First-principles data

| Compound | Space group | Case | Theory | Remark | Principal ¹³⁹La hyperfine value (smallest in size) [MHz] | Principal ¹³⁹La hyperfine value (middle in size) [MHz] | Principal ¹³⁹La hyperfine value (largest in size) [MHz] |
|---|---|---|---|---|---|---|---|
| HfZrO4 | Pc | Ga on Hf's site next to La on Zr's site, polar orthorhombic phase, Hf and Zr in alternate (001) planes, charge -1, spin 1/2, about C1 symmetry, nucleus: La with 8 O at 2.32 to 2.78 Å, part of the defect, 4.43 Å from the atom with the most spin | hybrid DFT (HSE06) | this charge is never the stable one; the isotropic part lacks core polarization | 36.2 | 36.6 | 105 |
| A-lanthanum oxide | - | V_La–Ge_La center, charge -1, spin 1/2, about C1 symmetry, nucleus: La with 7 O at 2.33 to 2.73 Å, 2.59 Å from the atom with the most spin | hybrid DFT (HSE06) | this charge is never the stable one; the isotropic part lacks core polarization | -16.8 | -16.9 | 57.4 |
| m-zirconia | - | V_O–La_Zr center, charge 0, spin 1/2, on the O site with 3 Zr at a mean 2.09 Å, about C1 symmetry, nucleus: La with 7 O at 2.24 to 3.13 Å, part of the defect, 3.38 Å from the atom with the most spin | hybrid DFT (HSE06) | hardly checked against measurements for such a metal; the isotropic part lacks core polarization | 294 | 301 | 415 |